Formula	Space group	System	Method	Remark	Surface energy [J/m²]
intermetallic NbNi	P4/mmm	(110) facet, 9.6 Å thick	PET-OMat-S (machine-learned potential)	-	2.15
intermetallic Sn2HgBi2	P-1	(100) facet, 8.8 Å thick	r2SCAN-L	doubtful: it includes the strain energy of another functional's geometry	0.22
CaTa2O6 (calcium metatantalate)	C2/m	(010) facet, 3.8 Å thick	r2SCAN+D3(BJ)-ATM	-	1.03
intermetallic RbKAu2	Amm2	(010) facet, 4.7 Å thick	r2SCAN	-	0.30
FeSi2 (iron disilicide)	P4/mmm	(110) facet, 7.6 Å thick	PBEsol	-	2.04
intermetallic Co2Al3	R-3m	(10-11) facet, 7.1 Å thick	r2SCAN+rVV10	doubtful: it includes the strain energy of another functional's geometry	1.71
barium aluminum telluride BaAl2Te4	P4/nbm	(100) facet, 12.7 Å thick	PBEsol	-	0.23
strontium palladium arsenide Sr2Pd4As3	I-4m2	(100) facet, 8.5 Å thick	HSE06	doubtful: it includes the strain energy of another functional's geometry	1.02
Ni3In4	C2/m	(110) surface, 11.6 Å film	MACE-MPA-0 (machine-learned potential)	-	0.96
strontium nickel phosphide SrNi4P2	Cmmm	(110) facet, 14.9 Å thick	SG4	doubtful: it includes the strain energy of another functional's geometry	1.45
ScAuCuGa	F-43m	(110) surface, 6.7 Å film	HSE06	doubtful: it includes the strain energy of another functional's geometry	1.24
InTaO4 (indium tantalate)	C2/m	(001) facet, 6.6 Å thick	HSE06	-	1.17
PdCo2NiGe2	P3m1	(11-20) surface, 4.0 Å film	SevenNet-0 (machine-learned potential)	-	1.27
intermetallic Zr2CoGa3	P63/mmc	(10-10) facet, 13.5 Å thick	MACE-MPA-0 (machine-learned potential)	-	1.58
MgNiIn	Pnma	(100) surface, 8.5 Å film	LDA	doubtful: it includes the strain energy of another functional's geometry	1.43
intermetallic MgY2Ag	P4/mmm	(110) facet, 10.4 Å thick	PBEsol	-	1.09